DFT results

tetragonal tungsten disilicide (I4/mmm, No. 139) by r2SCAN+rVV10 => E_f -0.33 eV per atom; vs observed: formation enthalpy = -22.4 kcal/mol, or -0.324 eV/atom (tetragonal)